DFT results

crystal  space group  system  theory  remark  result
orthorhombic Fe2PdAl2B2  Cmmm  V_B (q = 0), 35-atom cell  GGA-PBEsol  -  density of states within about 0.4 eV of the Fermi level 0.465 states/eV per atom; spin polarisation near the Fermi level 0.12 %; largest spin moment on one atom 1.019 μB
cubic Ba2SnBiO6  Fm-3m  Pb_Bi, 1 in 4  DFT-LDA  -  density of states within about 0.4 eV of the Fermi level 0.092 states/eV per atom
rhombohedral GdNiO3  R-3c  N_O, 16.7% N  GGA-PBEsol  -  density of states within about 0.4 eV of the Fermi level 0.460 states/eV per atom; spin polarisation near the Fermi level 11.83 %; largest spin moment on one atom 6.843 μB
tetragonal CoPd2CuO  P4/mmm  -  r²SCAN  -  density of states within about 0.4 eV of the Fermi level 0.473 states/eV per atom; spin polarisation near the Fermi level -54.76 %; largest spin moment on one atom 1.819 μB
hexagonal Zr2PdAl3  P63/mmc  Au_Pd, 1 in 6  HSE  -  density of states within about 0.4 eV of the Fermi level 0.652 states/eV per atom
Sb3Se4  R-3m  neutral Sb vacancy (site 1 of 2), 49-atom cell  rev-vdW-DF2  -  density of states within about 0.4 eV of the Fermi level 0.305 states/eV per atom
trigonal W2Mo3AlN6  P3m1  V_Mo (q = 0) (site 3 of 3), 48-atom cell  optB86b-vdW  -  density of states within about 0.4 eV of the Fermi level 0.557 states/eV per atom
monoclinic RuAgO4  C2/c  Co_Ru, 1 in 4  r²SCAN  -  density of states within about 0.4 eV of the Fermi level 0.421 states/eV per atom
trigonal HfNb7C6Si2  P3m1  -  DFT-LDA  -  density of states within about 0.4 eV of the Fermi level 0.405 states/eV per atom
Hf3Ir2Au3  P-62m  Li substituting for Au, 1 in 9  GGA-PBEsol  doubtful  density of states within about 0.4 eV of the Fermi level 0.495 states/eV per atom
fcc Co  -  Hf_Co, 6.25% Hf  r²SCAN+rVV10  -  density of states within about 0.4 eV of the Fermi level 0.732 states/eV per atom; spin polarisation near the Fermi level -65.06 %; net spin moment of the cell 25.78 μB; largest spin moment on one atom 2.024 μB
C15 NbCo2  Fd-3m  Sb substituting for Co, 6.25% Sb  DFT-LDA  -  density of states within about 0.4 eV of the Fermi level 1.468 states/eV per atom
trigonal FeCo20Pd9  P31m  -  BEEF-vdW  -  density of states within about 0.4 eV of the Fermi level 1.026 states/eV per atom; spin polarisation near the Fermi level -69.62 %; largest spin moment on one atom 2.942 μB
orthorhombic Ti3B4  Immm  Br_B (3-fold site), 5% Br  HSE  -  density of states within about 0.4 eV of the Fermi level 0.233 states/eV per atom
triclinic Sc5SiTe5  P-1  -  HSE  -  density of states within about 0.4 eV of the Fermi level 0.251 states/eV per atom
BaGa3Al4  P4/mmm  La substituting for Ba, 1 in 4  DFT-LDA  -  density of states within about 0.4 eV of the Fermi level 0.308 states/eV per atom
MnGaAl  P42/mmc  neutral Mn-on-Ga antisite, 24-atom cell  r²SCAN  -  density of states within about 0.4 eV of the Fermi level 0.497 states/eV per atom; spin polarisation near the Fermi level -26.72 %; net spin moment of the cell 20 μB; largest spin moment on one atom 3.705 μB
hexagonal Hf3C2Si  P63/mmc  V_Si (q = 0), 36-atom cell  r²SCAN  -  density of states within about 0.4 eV of the Fermi level 0.263 states/eV per atom
cubic MnCo3Se4  P-43m  -  r²SCAN  -  density of states within about 0.4 eV of the Fermi level 0.641 states/eV per atom; spin polarisation near the Fermi level -5.98 %; largest spin moment on one atom 4.206 μB
monoclinic Sc5O2  C2/c  C_O, 12.5% C  MS0  -  density of states within about 0.4 eV of the Fermi level 0.958 states/eV per atom
V5W4  I4/mmm  Mn substituting for V (8-fold site), 1 in 15  GGA-PBEsol  -  density of states within about 0.4 eV of the Fermi level 0.924 states/eV per atom
trigonal LaRhSn  P31m  Ga_Sn, 1 in 9  r²SCAN  -  density of states within about 0.4 eV of the Fermi level 0.590 states/eV per atom
trigonal Hf4PtSe6Te4  P3m1  V_Se (q = 0) (site 2 of 6), 45-atom cell  MS-B86bl  -  density of states within about 0.4 eV of the Fermi level 0.282 states/eV per atom
V6PtAl  Pm-3  neutral Al-on-Pt antisite, 32-atom cell  HSE  -  density of states within about 0.4 eV of the Fermi level 0.800 states/eV per atom
NbMoS2Se2  -  Te substituting for S (next to 1 Mo and 2 Nb) in a sheet, 1 in 12  GGA-PBEsol  -  density of states within about 0.4 eV of the Fermi level 0.585 states/eV per atom
orthorhombic NbIr  Pmma  Ti_Nb (site 2 of 2), 1 in 12  r²SCAN+SOC  -  density of states within about 0.4 eV of the Fermi level 0.841 states/eV per atom
tetragonal Mg2NiAg  P4/mmm  -  HSE  -  density of states within about 0.4 eV of the Fermi level 0.327 states/eV per atom
tetragonal Pt2CuAl  P4/mmm  -  HSE  -  density of states within about 0.4 eV of the Fermi level 0.176 states/eV per atom
monoclinic V5GaGe2  C2/c  Vac_V (q = 0) (6-fold site), 32-atom cell  HISS  -  density of states within about 0.4 eV of the Fermi level 0.497 states/eV per atom
hexagonal Ca2AuCuP2  P-6m2  Mn_Au, 1 in 4  r²SCAN  -  density of states within about 0.4 eV of the Fermi level 0.248 states/eV per atom; spin polarisation near the Fermi level -31.23 %; net spin moment of the cell 3.822 μB; largest spin moment on one atom 3.316 μB
tetragonal Ca2Pt4ZnSn3  P-4m2  Pt_i (q = 0), 30-atom cell  GGA-PBEsol  -  density of states within about 0.4 eV of the Fermi level 0.466 states/eV per atom
hexagonal Ru7Ni3  P-6m2  Pt_Ru (site 4 of 4), 14.3% Pt  mBEEF  -  density of states within about 0.4 eV of the Fermi level 0.969 states/eV per atom; spin polarisation near the Fermi level -26.98 %; net spin moment of the cell 1.989 μB; largest spin moment on one atom 0.807 μB